First-principles data

B2Se2ClF in Amm2, No. 38 was studied in DFT-LDA, where its hole conductivity effective mass (directional harmonic mean) equals 0.689 m_0 and its mixing enthalpy with respect to Amm2 BSeF and Amm2 BSeCl equals 1.245 meV/atom.
In4GaAl3As8 in I-4m2 was studied in r2SCAN+D4, where its hole conductivity effective mass (directional harmonic mean) equals 0.141 m_0.
Within DFT-LDA, Cs2CaCl2I2 in I4/mmm, No. 139 is found to have a hole conductivity effective mass (directional harmonic mean) of 1.164 m_0.
Within GGA-PBEsol, KLaPo2 in P63/mmc, No. 194 is found to have a hole conductivity effective mass (directional harmonic mean) of 0.468 m_0, a modulus of rigidity (Hill average) of 13.08 GPa, a Hill Young's modulus E_H of 33.20 GPa, an elastic stiffness constant C11 of 42.29 GPa and an elastic stiffness constant C12 of 16.63 GPa.